According to DFT-r2SCAN, ScRu<sub>2</sub>Al<sub>2</sub> [P4/mbm, #127] has an electron occupation of the 3d subshell per scandium atom of 1.7, a centre of gravity of the occupied Sc 3d states with respect to the Fermi energy of -2.32 eV, an electron occupation of the 4d subshell per ruthenium atom of 7.6, a centre of gravity of the occupied Ru 4d states with respect to the Fermi energy of -2.38 eV, an electron occupation of the 3p subshell per aluminum atom of 2.1 and a centre of gravity of the occupied Al 3p states with respect to the Fermi energy of -3.64 eV.
At the r2SCAN+rVV10 level, C15H17NO4 [P21] shows an electron occupation of the 2p subshell per nitrogen atom of 3.5 and a N 2p-band center vs. VBM (occupied states) of -4.15 eV.